DFT results

wurtzite AlN, complex of a Si-for-Al substitution and a N monovacancy, charge +1, spin 1/2, about Cs symmetry, nucleus: N with 1 Si at 1.79 Å and 3 Al at 1.92 to 1.95 Å, 1.79 Å from the atom with the most spin, mean of 2 alike by PBEsol on HSE06 geometries => isotropic ¹⁴N hyperfine coupling a 12.8 MHz, axial ¹⁴N hyperfine coupling b (A∥ = a + 2b) 2.00 MHz, quadrupole coupling eQVzz/h of ¹⁴N 0.97 MHz, net spin on the atom (in its Voronoi cell) 0.041 electrons
hexagonal GaN, complex of an As-for-N substitution and a Fe-for-Ga substitution, charge 0, spin 5/2, about C3v symmetry, nucleus: N with 3 Ga at 1.94 Å and 1 Fe at 1.95 Å, 1.95 Å from the atom with the most spin, mean of 3 alike by DD-PBE0 on HSE06 geometries => isotropic ¹⁴N hyperfine coupling a 4.26 MHz, axial ¹⁴N hyperfine coupling b (A∥ = a + 2b) 0.92 MHz, quadrupole coupling eQVzz/h of ¹⁴N -1.22 MHz, net spin on the atom (in its Voronoi cell) 0.171 electrons
beta-Si3N4 in P63/m, C on Si's site next to Ti on Si's site, charge -1, spin 1/2, about Cs symmetry, nucleus: N with 2 Si at 1.67 to 1.68 Å and 1 Ti at 1.93 Å, 1.93 Å from the atom with the most spin, mean of 2 alike by PBEsol on HSE06 geometries => isotropic ¹⁴N hyperfine coupling a -2.69 MHz, axial ¹⁴N hyperfine coupling b (A∥ = a + 2b) -0.62 MHz, quadrupole coupling eQVzz/h of ¹⁴N 1.10 MHz, net spin on the atom (in its Voronoi cell) 0.011 electrons
h-BN, complex of a Be-for-B substitution and a Be-for-B substitution, at the measured lattice, charge 0, spin 1, about C1 symmetry, nucleus: N with 1 B at 1.42 Å and 2 Be at 1.59 to 1.60 Å, with the most spin by PBEsol on HSE06 geometries => isotropic ¹⁴N hyperfine coupling a 6.03 MHz, axial ¹⁴N hyperfine coupling b (A∥ = a + 2b) 14.0 MHz, quadrupole coupling eQVzz/h of ¹⁴N 4.57 MHz, net spin on the atom (in its Voronoi cell) 0.586 electrons